DFT results

Formula	Symmetry	Case	Method	Result
Al1 Ca1 O4 Sm1	I4mm, No. 107	-	PBEsol, harmonic	lowest non-acoustic phonon frequency at Γ using the PBEsol functional (negative values denote imaginary modes) 130 cm⁻¹; ω_max(Γ) (PBEsol, no NAC) 780 cm⁻¹; PBEsol frequency of the softest cell-doubling mode (negative values denote imaginary modes) -30 cm⁻¹; PBEsol frequency of the most unstable phonon mode (negative, or 0 if no mode is unstable) -30 cm⁻¹; ω_max (PBEsol phonons) 838 cm⁻¹
Mg1 Na2 Sn1 Te4	I-42m, No. 121	element: Na	PBEsol, harmonic	lowest non-acoustic phonon frequency at Γ using the PBEsol functional (negative values denote imaginary modes) 47 cm⁻¹; ω_max(Γ) (PBEsol, no NAC) 249 cm⁻¹; PBEsol frequency of the softest cell-doubling mode (negative values denote imaginary modes) 27 cm⁻¹; PBEsol frequency of the most unstable phonon mode (negative, or 0 if no mode is unstable) 0 cm⁻¹; ω_max (PBEsol phonons) 264 cm⁻¹; average phonon frequency (PBEsol) 105 cm⁻¹
NaMoO3	Pm-3m	-	PBEsol, harmonic	lowest non-acoustic phonon frequency at Γ using the PBEsol functional (negative values denote imaginary modes) 116 cm⁻¹; ω_max(Γ) (PBEsol, no NAC) 630 cm⁻¹; PBEsol frequency of the softest cell-doubling mode (negative values denote imaginary modes) -72 cm⁻¹; PBEsol frequency of the most unstable phonon mode (negative, or 0 if no mode is unstable) -72 cm⁻¹; ω_max (PBEsol phonons) 864 cm⁻¹; ω_tilt of the octahedra (PBEsol, negative if imaginary) -55 cm⁻¹
LuAuO2	R-3m	element: Au	PBEsol, harmonic	lowest non-acoustic phonon frequency at Γ using the PBEsol functional (negative values denote imaginary modes) 80 cm⁻¹; ω_max(Γ) (PBEsol, no NAC) 661 cm⁻¹; PBEsol frequency of the softest cell-doubling mode (negative values denote imaginary modes) -18 cm⁻¹; PBEsol frequency of the most unstable phonon mode (negative, or 0 if no mode is unstable) -18 cm⁻¹; ω_max (PBEsol phonons) 688 cm⁻¹